Calculated properties

crystal	symmetry	case	method	result
ordered Bi2Te1.5Se1.5	No. 160	neutral V(Te) center, under tellurium-rich conditions	r2SCAN+rVV10	formation energy E_f 1.77 eV
Sb2OS2	No. 2	-	HSE06+D3	net magnetization 0.00 μB per atom
GaGeO3	No. 162	Bi(Ge) center	the study of a defect (r2SCAN, along one configuration coordinate)	full width at half maximum of the defect emission at room temperature 0.61 eV; Huang–Rhys parameter S of the defect center 15.1
ordered Cs0.25K0.75	No. 194	-	r2SCAN+rVV10	heat of formation 0.01 eV atom⁻¹
NaCa2IO6	No. 14	(111) slab	band alignment in G0W0 (on r2SCAN's bands)	quasiparticle ionisation energy (IE) from G_0W_0 9.09 eV; E_vac − E_CBM (G_0W_0) 3.14 eV
HfTi5C5	No. 12	-	PBEsol	bulk modulus B_0 224 GPa
Ga11O15N	No. 1	-	r2SCAN	average volume per atom 10.3 Å^3/atom
SrCaPb	No. 62	-	optB86b-vdW	heat of formation -0.64 eV atom⁻¹